Calculated properties

Within HISS, the (100) surface of ordered GaP$_{0.4}$As$_{0.4}$Sb$_{0.2}$ (space group C2, No. 5) (8.9 Å film) is found to have an ionization potential of 5.15 eV.
Nb substituting for Zr in PbZrO3 (space group Imma) (1 in 6) was studied in PBEsol, where its substitution energy equals 2.68 eV.
Cr$_4$ZnGaS$_8$ (space group I$\bar{4}$m2, No. 119) was studied in LDA, where its density of states within about 0.4 eV of the Fermi energy equals 0.368 states/eV per atom, its DOS spin polarization near E$_F$ equals 21.02 % and its maximum spin magnetic moment on a single atom equals 3.177 Bohr magnetons.
Within BEEF-vdW, CaCu$_9$Cd$_2$ (space group P4/mbm, No. 127) is found to have a density of states within about 0.4 eV of the Fermi energy of 0.344 states/eV per atom.